NaHg2GaS4 in #1; BEEF-vdW; effective mass of electrons: 0.12 m0
cuprite Cu2O; PBEsol+D3; effective mass of electrons: 0.90 m0; vs measured: electron mass = 0.96 m_e
Ba2CoZnO2S2 in P3m1; DFT (r2SCAN); effective mass of electrons: 2.56 m0
BaHOI in P63mc; PBEsol+D3(BJ); effective mass of electrons: 0.33 m0